Computed values

Formula	Symmetry	System	Method	Remark	ΔH_f [eV atom⁻¹]
Zr3S2Te2Se2	#1	P1 order with 40% unlike pairs	DFT-LDA	doubtful: it includes the strain energy of another functional's geometry	-1.35
magnesium tin mercury selenide (MgSn2HgSe4)	#74	Imma order with 62% unlike pairs	GGA-PBEsol	-	-0.53
zinc germanide (Zn2Ge3)	#12	-	PET-OMat-S (machine-learned potential)	-	0.20
In6AlAs2P5	#8	-	SevenNet-0 (machine-learned potential)	-	-0.27
yttrium scandium antimonide (YScSb)	#129	-	PET-MAD-S 1.6 (machine-learned potential)	-	-1.01
In3Al3Sb4As2	#156	-	DFT-LDA	doubtful: it includes the strain energy of another functional's geometry	-0.15
Cu3AuPd6 intermetallic	#5	-	mBEEF	doubtful: it includes the strain energy of another functional's geometry	-0.09
FeCo2Ir2ZnGa2	P4mm	-	rVV10	doubtful: it includes the strain energy of another functional's geometry	-0.20
ScZn2SbO6	R3	-	GGA-PBEsol	-	-2.06
V6MnRu intermetallic	#123	-	r²SCAN	-	-0.20
zirconium tungsten nitride (Zr4WN5)	#166	-	SOGGA	doubtful: it includes the strain energy of another functional's geometry	-1.58
Ba4SbTe2I	#139	-	DFT-LDA	-	-1.68
thallium palladium sulfide (Tl2PdS2)	#36	-	PET-OMat-S (machine-learned potential)	-	-0.36
Ag2SnSiTe4	#1	-	optPBE-vdW	doubtful: it includes the strain energy of another functional's geometry	0.00
Ir7Ge	Fm-3m	-	SevenNet-l3i5 (machine-learned potential)	-	-0.03
Zr2I5F	#38	-	rVV10	-	-1.62